At the TASK level, an O vacancy with added F near the interface of SiO2 on relaxed Si0.25Ge0.75(001) (0.0 Å into the amorphous SiO2 from interface 1) (remark: one site in one model; its depth differs with its charge; the same calculation in HSE06 missed its lab check) shows a thermodynamic charge transition level ε(0/-1) referenced to the Si0.25Ge0.75 valence band maximum of 0.40 eV.